When Sb2TeSe2 (Pm) is calculated with r2SCAN+rVV10, the formation energy is -0.22 eV atom⁻¹.
We ran r²SCAN on the iron nickel silicide FeNiSi (P63/mmc) and found that its formation energy is -0.35 eV atom⁻¹.
When (NO2)VF6 (Cmmm) is calculated with r2SCAN+rVV10, the formation energy is -2.05 eV atom⁻¹.
We ran PBE on Ti3Nb4Co6 (R-3m) and found that its formation energy is -0.30 eV atom⁻¹.
We ran PBE on Cs2PtBi2 intermetallic (Cmcm) and found that its formation energy is -0.38 eV atom⁻¹.
We ran r²SCAN on HfTaCo4 intermetallic (P4/mmm) (nonmagnetic calculation) and found that its formation energy is 0.18 eV atom⁻¹.
When ScGa2 (Cmmm) is calculated with r²SCAN, the formation energy is -0.57 eV atom⁻¹.
We ran r²SCAN on Sr2SbF (Pmmn) and found that its formation energy is -2.32 eV atom⁻¹.